First-principles data

| formula | symmetry | functional | minimum magnesium–rhodium bond distance d_min [Å] | minimum nickel–rhodium bond distance d_min [Å] |
|---|---|---|---|---|
| MgNiRh2 | P4/mmm | r2SCAN | 2.59 | 2.59 |